{"formula": "Cr2TiS4", "sg": "C2/m", "case": "(20-1) surface, ending in S over Cr", "xc": "r²SCAN", "mean of the two principal surface stresses (tension positive) [N/m]": 0.9}